Calculated properties

| formula | method | remark | result |
|---|---|---|---|
| β-Al1.25In0.5Ga0.25O3/β-Al0.5Ga1.5O3 heterojunction, (−201) orientation, at the in-plane lattice constant of β-Ga2O3 | a dielectric-dependent hybrid + spin-orbit coupling | this method failed a lab check: barrier for holes | valence band offset ΔE_v (positive if lower in β-Al0.5Ga1.5O3) 0.112 eV |
| Y0.5Bi0.5GaO3/YGaO3 on YGaO3(001) | a dielectric-dependent hybrid + spin-orbit coupling | - | valence band offset ΔE_v (positive if lower in YGaO3) 1.263 eV; theoretical bandgap of Y0.5Bi0.5GaO3 4.325 eV; theoretical bandgap of YGaO3 6.492 eV |
| Ge/GaAs0.9375P0.0625 heterojunction, (110) orientation, at the in-plane lattice constant of GaAs | HSE06 + spin-orbit coupling | - | valence band offset ΔE_v (positive if lower in GaAs0.9375P0.0625) 0.603 eV; theoretical bandgap of Ge 0.711 eV; theoretical bandgap of GaAs0.9375P0.0625 1.349 eV |
| BaHf0.75Ti0.25O3/LaSc0.25In0.75O3 heterojunction, (001) orientation, at the in-plane lattice constant of LaSc0.25In0.75O3 | a dielectric-dependent hybrid + spin-orbit coupling | - | valence band offset ΔE_v (positive if lower in LaSc0.25In0.75O3) -0.148 eV; theoretical bandgap of BaHf0.75Ti0.25O3 4.447 eV; theoretical bandgap of LaSc0.25In0.75O3 5.433 eV |
| LaScO3/PbZr0.5Hf0.5O3 heterojunction, (001) orientation, at the in-plane lattice constant of PbZr0.5Hf0.5O3 | a dielectric-dependent hybrid + spin-orbit coupling | - | valence band offset ΔE_v (positive if lower in PbZr0.5Hf0.5O3) -0.784 eV; theoretical bandgap of LaScO3 6.064 eV; theoretical bandgap of PbZr0.5Hf0.5O3 3.490 eV |
| LaInO3/SrZr0.75Ti0.25O3 heterojunction, (001) orientation, at the in-plane lattice constant of LaInO3 | a dielectric-dependent hybrid + spin-orbit coupling | - | valence band offset ΔE_v (positive if lower in SrZr0.75Ti0.25O3) 0.395 eV; theoretical bandgap of LaInO3 4.780 eV; theoretical bandgap of SrZr0.75Ti0.25O3 4.617 eV |
| AlP0.5625Sb0.4375/MgS heterojunction, (110) orientation, at the in-plane lattice constant of GaAs | HSE06 + spin-orbit coupling | - | valence band offset ΔE_v (positive if lower in MgS) 2.886 eV; theoretical bandgap of AlP0.5625Sb0.4375 1.162 eV; theoretical bandgap of MgS 4.532 eV |
| LaAl0.25Sc0.75O3/NaTaO3 on LaAl0.25Sc0.75O3(001) | a dielectric-dependent hybrid + spin-orbit coupling | - | valence band offset ΔE_v (positive if lower in NaTaO3) 0.039 eV; theoretical bandgap of LaAl0.25Sc0.75O3 6.285 eV; theoretical bandgap of NaTaO3 4.070 eV |
| PbZrO3/BaZrO3 heterojunction, (001) orientation, at the in-plane lattice constant of PbZrO3 | a dielectric-dependent hybrid + spin-orbit coupling | - | valence band offset ΔE_v (positive if lower in BaZrO3) 1.019 eV; theoretical bandgap of PbZrO3 3.495 eV; theoretical bandgap of BaZrO3 5.262 eV |
| La0.5Y0.5ScO3/LaScO3 heterojunction, (001) orientation, at the in-plane lattice constant of SrSnO3 | a dielectric-dependent hybrid + spin-orbit coupling | - | valence band offset ΔE_v (positive if lower in LaScO3) 0.026 eV; theoretical bandgap of La0.5Y0.5ScO3 6.200 eV; theoretical bandgap of LaScO3 6.173 eV |
| Ba0.5Sr0.5Hf0.5Sn0.5O3/Ba0.5Sr0.5ZrO3 on Ba0.5Sr0.5Hf0.5Sn0.5O3(001) | a dielectric-dependent hybrid + spin-orbit coupling | - | valence band offset ΔE_v (positive if lower in Ba0.5Sr0.5ZrO3) -0.133 eV; theoretical bandgap of Ba0.5Sr0.5Hf0.5Sn0.5O3 6.613 eV; theoretical bandgap of Ba0.5Sr0.5ZrO3 5.488 eV |
| Al0.75Ga0.25As/Ge on GaAs(110) | HSE06 + spin-orbit coupling | - | valence band offset ΔE_v (positive if lower in Ge) -1.092 eV; theoretical bandgap of Al0.75Ga0.25As 1.954 eV; theoretical bandgap of Ge 0.711 eV |